DFT results

With ωB97X-D3(BJ), we obtain for the reactant complex of the gas-phase ligand exchange Rh(CH2CHCH2)3 + AlCl3 → Rh(CH2CHCH2)2Cl + Al(CH2CHCH2)Cl2 (singlet) a d(Rh–C) for the bond broken by the reaction of 2.13 Å, a Mayer bond order for the rhodium–carbon bond that undergoes cleavage in the reaction of 1.42, a d(Al–Cl) for the bond broken by the reaction of 2.12 Å, a Mayer bond order for the aluminum–chlorine bond that undergoes cleavage in the reaction of 1.11, a distance between the Rh and Cl atoms that become bonded in the reaction of 4.98 Å and a Rh-Cl MBO (bond formed on reaction) of 0.00.
With ωB97X-D3(BJ), we obtain for the gas-phase ligand exchange Rh(CH2CHCH2)3 + Al(CH3)2Cl → Rh(CH2CHCH2)2Cl + Al(CH2CHCH2)(CH3)2 a reacting Rh-C bond length in reactant 1 of 2.13 Å, a Rh–C Mayer bond order in the first reactant (reacting bond) of 1.77, a Hirshfeld partial charge on the Rh atom of the first reactant of 0.39 e, an Al–Cl bond length (reacting bond, second reactant) of 2.11 Å, a BO_Mayer(Al–Cl) of the reacting bond in reactant 2 of 1.14 and a Hirshfeld charge on Al in the second reactant of 0.58 e.
Calculations on gaseous Rh(CO)4⁻ (singlet, anion of: tetracarbonylrhodium) with ωB97X-D3(BJ) yield a centre-to-ligand Rh–C distance of 1.917 Å, a smallest C–Rh–C bond angle of 109 degrees and a maximum C-Rh-C angle of 110 degrees.
With ωB97X-D3(BJ), we obtain for the saddle point for the gas-phase Rh(CH2CHCH2)3 + CH3OH → Rh(CH2CHCH2)2(CH3O) + CH3CHCH2 protonolysis reaction (on the S = 0 spin surface) a bond-breaking Rh···C distance of 2.30 Å, a breaking-bond Rh-C MBO of 0.71, a bond-breaking H···O distance of 1.27 Å, a breaking-bond H-O MBO of 0.36, a forming Rh–O bond length of 2.13 Å and a Mayer bond order of the incipient Rh···O bond of 0.41.